[DFT-PBEsol] NaMoO₃ (sodium molybdenum oxide) (R-3c, #167): density of states within about 0.2 eV of the Fermi energy = 0.215 states/eV per atom
[RPBE] intermetallic Ru₂PtNi (C2/m, #12): density of states within about 0.2 eV of the Fermi energy = 1.503 states/eV per atom, mean carrier speed at the Fermi energy = 2.987 10⁵ m/s
[DFT (r2SCAN)] PdVGeSi (Pm), on the lattice of PdNiGeSi: density of states within about 0.2 eV of the Fermi energy = 0.535 states/eV per atom
[DFT-PBE] Nb₄AsP₃ (C2, #5), biaxially strained by +1.5% in the (001) plane, cell otherwise fixed (remark: doubtful): density of states within about 0.2 eV of the Fermi energy = 0.137 states/eV per atom
[DFT-PBEsol] rutile VO2 (P42/mnm): density of states within about 0.2 eV of the Fermi energy = 0.521 states/eV per atom, spin polarization near EF = 91.60 %, largest local spin magnetic moment μ_spin = 0.914 μ_B
[rev-vdW-DF2] Zr₂Si₃C₃Sn₂ (P3m1, #156), cell parameters taken from Ge₂Si₃C₃Sn₂: density of states within about 0.2 eV of the Fermi energy = 0.493 states/eV per atom
[WC] Pb₃WS₆ (lead tungsten sulfide) (Fm-3m, #225) (remark: doubtful): density of states within about 0.2 eV of the Fermi energy = 0.287 states/eV per atom
[DFT-PBE] TaWMo2N4 (P3m1), -0.5% uniaxial strain along [0001]: density of states within about 0.2 eV of the Fermi energy = 0.345 states/eV per atom
[DFT (LDA)] WMoN₂ (tungsten molybdenum nitride) (Pmm2, #25), +1.5% [100] uniaxial strain, lateral dimensions fixed: density of states within about 0.2 eV of the Fermi energy = 0.512 states/eV per atom, mean carrier speed at the Fermi energy = 5.592 10⁵ m/s, strain energy per atom = 4.808 meV per atom, longitudinal stress in uniaxial tension (+) or compression (−) = 10.04 GPa
[DFT-PBE] Pb₂Au₄P₃Sb (Cm, #8): density of states within about 0.2 eV of the Fermi energy = 0.339 states/eV per atom
[DFT (r2SCAN)] SrSc2NbO6 (R32): density of states within about 0.2 eV of the Fermi energy = 0.419 states/eV per atom
[DFT-PBEsol] Ga₂NP (R3m, #160), cell parameters taken from Al₂NP: density of states within about 0.2 eV of the Fermi energy = 0.083 states/eV per atom
[DFT-PBE] InAuSe (indium gold selenide) (P4/mmm, #123) (remark: doubtful): density of states within about 0.2 eV of the Fermi energy = 0.507 states/eV per atom, mean carrier speed at the Fermi energy = 6.368 10⁵ m/s
[DFT-PBEsol] Mo₂CoNiSi₂ (molybdenum cobalt nickel silicide) (R-3m, #166), +1.5% [11-20] uniaxial strain, lateral dimensions fixed: density of states within about 0.2 eV of the Fermi energy = 0.668 states/eV per atom, strain energy per atom = 2.515 meV per atom, longitudinal stress in uniaxial tension (+) or compression (−) = 3.971 GPa
[DFT-PBEsol] InSbPAs (Pmm2, #25), cell parameters taken from InGaPAs: density of states within about 0.2 eV of the Fermi energy = 0.474 states/eV per atom, mean carrier speed at the Fermi energy = 5.672 10⁵ m/s
[DFT (LDA)] TaGe (tantalum germanide) (P6₃/mmc, #194), pressure 4 GPa, wurtzite (B4) input structure: density of states within about 0.2 eV of the Fermi energy = 0.774 states/eV per atom, mean carrier speed at the Fermi energy = 4.226 10⁵ m/s
[DFT-PBE] intermetallic Mn₃FePd₃Ni (Imm2, #44) (remark: not the ground state): density of states within about 0.2 eV of the Fermi energy = 0.758 states/eV per atom, spin polarization near EF = -64.58 %, largest local spin magnetic moment μ_spin = 3.728 μ_B
[DFT-PBE] Pd2GeSi (Pmn21), -3% biaxial strain in the (010) plane: density of states within about 0.2 eV of the Fermi energy = 0.225 states/eV per atom
[rSCAN] epsilon-TiH₂ (I4/mmm, #139), (001) biaxial strain, ε = +1.6%: density of states within about 0.2 eV of the Fermi energy = 0.269 states/eV per atom, mean carrier speed at the Fermi energy = 3.259 10⁵ m/s
[PBE+D3(BJ)] Cu₂Li₄GeSb (P-4m2, #115): density of states within about 0.2 eV of the Fermi energy = 0.216 states/eV per atom
[DFT-PBE] Ir₃PdSiGe₃ (Pm, #6), cell parameters taken from PdNi₃SiGe₃: density of states within about 0.2 eV of the Fermi energy = 0.301 states/eV per atom
[DFT (LDA)] WSiC₂ (P3m1, #156): density of states within about 0.2 eV of the Fermi energy = 0.396 states/eV per atom
[DFT-PBEsol] fcc Ta: density of states within about 0.2 eV of the Fermi energy = 1.197 states/eV per atom, mean carrier speed at the Fermi energy = 5.743 10⁵ m/s
[DFT-PBE] MoReTe₄ (molybdenum rhenium telluride) (P-6m2, #187): density of states within about 0.2 eV of the Fermi energy = 0.523 states/eV per atom, spin polarization near EF = 36.98 %, largest local spin magnetic moment μ_spin = 0.653 μ_B